crystal, case, method, remark, result
"aluminum-doped Hf0.5Zr0.5O2 in the polar Pca2_1 phase, Al on 6.25% of cation sites with compensating V_O on 1.56% of O sites", "Hf15Zr15Al2O63 SQS (one configuration), (111) film strained biaxially by 0%, collective polarization reversal, anions crossing the cation planes, Pbcm-mediated", PBEsol, not checked against measurements, "switching barrier 143.2 meV per formula unit; energy of the reversed state relative to the start, with the dopants left in place 10.9 meV per formula unit; spontaneous polarization (half the charge switched along c) 71.5 μC/cm²"
wurtzite AlN with Lu on 8.33% of the cation sites, "(0001) film at -1% biaxial strain, one quasi-random Al44Lu4N48 cell, uniform polarization reversal through the layered hexagonal structure", r²SCAN, not checked against measurements, "switching barrier 485.0 meV per formula unit; energy of the reversed state relative to the start, with the dopants left in place 0.3 meV per formula unit; spontaneous polarization (half the charge switched along c) 133.0 μC/cm²"
polar orthorhombic (Pca21) ZrO2, "(001)-oriented film under -3% epitaxial (biaxial) strain, coherent switching in which polar and spacer layers interchange", r²SCAN, not checked against measurements, switching barrier 48.1 meV per formula unit; spontaneous polarization (half the charge switched along c) 62.9 μC/cm²
wurtzite Al0.67Sc0.33N alloyed with La at 8.33% of the cation sites, "film orientation (0001), -3% biaxial strain, single quasi-random Al28Sc16La4N48 supercell, lowest unconstrained path located for switching 48 formula units", r²SCAN, not checked against measurements, switching barrier 50.2 meV per formula unit
"polar orthorhombic (Pca21) Hf0.5Zr0.5O2 with Ca on 3.12% of the cation sites, compensating vacancies on 1.56% of the O sites and uncompensated vacancies on 1.56% of the O sites", "stress-free, one quasi-random Zr16Hf15CaO62 cell, lowest unconstrained path found for polarization reversal in 32 formula units", r²SCAN, not checked against measurements; the saddle is unconfirmed; a path that begins at a vacancy wasn't tried, switching barrier 42.3 meV per formula unit
"polar orthorhombic ZrO2 doped with 6.25% Ge (cation-site basis), dopant-ordered by filling adjacent cation planes perpendicular to the Pca2_1 c axis in turn", "stress: 0, cell: Zr30Ge2O64, polarization reversal path: lowest found without constraints, formula units switched: 32", r²SCAN+rVV10, not checked against measurements, switching barrier 2.3 meV per formula unit
"Mg,O-codoped wurtzite GaN with 2.08% of the cation sites occupied by Mg and 2.08% of the anion sites by O", "zero stress, single Ga47MgN47O SQS, lowest-energy unconstrained switching path found, 48 f.u. reversed", LDA, not checked against measurements, switching barrier 117.3 meV per formula unit
polar orthorhombic (Pca21) ZrO2 with Mn on 6.25% of the cation sites and compensating vacancies on 3.12% of the O sites, "stress-free, one quasi-random Zr30Mn2O62 cell, uniform polarization reversal with the polar and spacer layers swapping roles", LDA, not checked against measurements, "switching barrier 46.9 meV per formula unit; energy of the reversed state relative to the start, with the dopants left in place 41.2 meV per formula unit; spontaneous polarization (half the charge switched along c) 49.7 μC/cm²"
wurtzite GaN with Sc on 33.3% of the cation sites, "(0001) film at +3% biaxial strain, one quasi-random Ga32Sc16N48 cell, uniform polarization reversal through the layered hexagonal structure", LDA, not checked against measurements, "switching barrier 159.6 meV per formula unit; energy of the reversed state relative to the start, with the dopants left in place 0.8 meV per formula unit"
polar orthorhombic (Pca21) HfO2 with uncompensated vacancies on 3.12% of the O sites, "(111) film at -2% biaxial strain, Hf32O62 cell, uniform polarization reversal through the tetragonal structure", HSE06 on r²SCAN+rVV10 geometries, not checked against measurements, switching barrier 54.6 meV per formula unit
wurtzite Al0.75Sc0.25N with Y on 8.33% of the cation sites, "stress-free, one quasi-random Al32Sc12Y4N48 cell, lowest unconstrained path found for polarization reversal in 48 formula units", PBEsol, not checked against measurements, switching barrier 59.8 meV per formula unit
"cadmium-doped ZrO2 in the polar Pca2_1 phase, Cd on 6.25% of cation sites with compensating V_O on 3.12% of O sites", "zero stress, single Zr30Cd2O62 SQS, lowest-energy unconstrained switching path found, 32 f.u. reversed", LDA, not checked against measurements, switching barrier 28.7 meV per formula unit
polar orthorhombic (Pca21) Hf0.5Zr0.5O2 with Sc on 6.25% of the cation sites and compensating vacancies on 1.56% of the O sites, "(001) film at +3% biaxial strain, one quasi-random Hf15Zr15Sc2O63 cell, lowest unconstrained path found for polarization reversal in 32 formula units", PBEsol, not checked against measurements; the path passes a structure below both polar states; its saddle is one of uniform reversal, switching barrier 4.6 meV per formula unit
"neodymium-doped HfO2 in the polar Pca2_1 phase, Nd on 6.25% of cation sites with compensating V_O on 1.56% of O sites", "0 GPa, one Hf30Nd2O63 quasirandom supercell, spatially uniform +P to −P switching, tetragonal pathway", r²SCAN, not checked against measurements; the tetragonal structure is distorted, "switching barrier 57.8 meV per formula unit; energy of the reversed state relative to the start, with the dopants left in place 34.9 meV per formula unit; spontaneous polarization (half the charge switched along c) 46.7 μC/cm²"
polar orthorhombic (Pca21) HfO2 with Gd on 3.12% of the cation sites and Ta on 3.12% of the cation sites, "stress-free, one quasi-random Hf30GdTaO64 cell, uniform polarization reversal with the polar and spacer layers swapping roles", r²SCAN+rVV10, not checked against measurements; another path to the same state is lower, switching barrier 84.9 meV per formula unit
"Be,O-codoped wurtzite GaN with 2.08% of the cation sites occupied by Be and 2.08% of the anion sites by O", "unstressed, one Ga47BeN47O SQS, uniform polarity inversion across the flat-layer hexagonal state", r²SCAN, not checked against measurements, "switching barrier 482.1 meV per formula unit; energy of the reversed state relative to the start, with the dopants left in place 0.0 meV per formula unit; spontaneous polarization (half the charge switched along c) 133.1 μC/cm²"